DFT results

1. lithium magnesium chloride (LiMgCl₃) (P3̄1m, #162): DD-RSH-CAM calculated band gap by DD-RSH-CAM 9.02 eV
2. rubidium auride (Fm3̄m, #225): DFT-r2SCAN density 5.57 g/cm³, energy above competing phases 79 meV/atom, cohesive energy 2.33 eV/atom [expt.: RbAu (CsCl type, Pm-3m): density 6.78 g/cm³]